Computed values

crystal & symmetry & theory & bulk modulus [GPa] \\
\hline
Hf$_{2}$ZrNbO$_{8}$ & Amm2 & SevenNet-l3i5 (machine-learned potential) & 167 \\